Computed values

With DFT (PBEsol), we obtain for tetragonal Ba₂SrTi₃O₉ (barium strontium titanium oxide) (space group P4mm) (+3% biaxial strain parallel to (100), zero out-of-plane strain) an average nearest-neighbor distance ⟨dNN⟩ of 2.080 angstrom, a shortest Ba–X distance (X in the first shell) of 2.803 angstrom and a longest center-to-vertex distance in the Ba coordination polyhedron of 3.035 angstrom. With r2SCAN meta-GGA, we obtain for rhombohedral Sc-Hf-Cu compound Sc₃HfCu₈ (space group R3m) (constrained to the Sc₃HfIr₈ lattice) an average nearest-neighbor distance ⟨dNN⟩ of 2.693 angstrom and a mean distance d_avg of the 6 nearest atoms from the Cu site of 2.601 angstrom. Calculations on monoclinic ordered NiGe₀.₂₅Si₀.₇₅ (space group Pm) (+1.6% biaxial strain parallel to (001), zero out-of-plane strain) with DFT (PBE) yield an average nearest-neighbor distance ⟨dNN⟩ of 2.322 angstrom, a shortest Si–X distance (X in the first shell) of 2.297 angstrom and a longest center-to-vertex distance in the Si coordination polyhedron of 2.798 angstrom. Calculations on orthorhombic W₂TeCrO₁₂ (space group Pmmm) (constrained to the W₂TeMoO₁₂ lattice) with DFT (PBEsol) (remark: doubtful) yield an average nearest-neighbor distance ⟨dNN⟩ of 1.879 angstrom and a mean distance d_avg of the 6 nearest atoms from the Cr site of 1.863 angstrom.